Computed values

Compound & Space group & Method & Cell volume per atom [Å^3/atom] \\
\hline
Nb₂SeO₆ & P2, no. 3 & r²SCAN+rVV10 & 13.8 \\